Simulation summary

According to MACE-MPA-0 (machine-learned potential), a (110) slab of Co2CuAl2 (I4/mmm) (thickness t = 6.0 Å) has a surface energy of 1.54 J/m2.